{"compound": "Hf3Ta2CuSn3", "space_group": "P6_3/mcm", "system": "spin-orbit: if heavy", "method": "the Boltzmann equation for a metal (r²SCAN, scaled by Ziman's formula, with PBEsol's spin-orbit correction)", "ρ_ph(77 K) from Ziman's formula (r2SCAN, with any SOC correction) [μΩ-cm]": 21.95}